| Crystal | System | Functional | Remark | ΔBE(Al 2p3/2) vs. the substrate peak [eV] |
|---|---|---|---|---|
| a-Al2O3 with F coverage of 7.2 nm⁻² | surface Al atom (bonded to F and 4 O, and to F of the adsorbate; 3.3 Å below the adsorbate-free surface's top heavy atom) beside intact adsorbed BF3, areal coverage of 0.90 per square nanometer | PBEsol ΔSCF on r2SCAN+rVV10 geometries | its lab check passed, but had no case like this; one small patch, and a learned potential made the glass; the surface is metastable, as it has a lower form; a bond of the surface opens | 0.31 |